## GeH4 adsorbed on Si(111), with one CH3 on each top Si atom, coverage 0.87 per nm², intact
r2SCAN+rVV10 results
nearest nonbonded approach of adsorbate Ge to surface H: 3.11 Å
largest Ge-H bond length change upon adsorption: 0.002 Å